When α-lead dioxide is calculated with HSE06 + spin-orbit coupling, the hole mass in the heaviest direction is 20 m_e, the hole density of states mass is 2.1 m_e and the effective density of valence states at 300 K is 7.7e+19 per cm³.
We ran r2SCAN on SrWMnP2 (strontium tungsten manganese phosphide) (space group I-4m2, tetragonal) and found that its nearest neighbours (Mn–P) is 2.40 Å, its nearest neighbours (W–P) is 2.40 Å and its nearest neighbours (Sr–P) is 3.27 Å.
When YCrIrO6 (yttrium chromium iridium oxide) (space group P-31c, trigonal) is calculated with r²SCAN+U, the magnetic moment is 0.00 μB/atom.
We ran r²SCAN+rVV10 shifted to the HSE06 gap on C18H30F2O2P2 (space group P-1, triclinic) and found that its refractive index at 589 nm (at 30° from a) is 1.65, its refractive index at 589 nm (at 50° from b) is 1.80 and its refractive index at 589 nm (at 36° from c) is 1.83.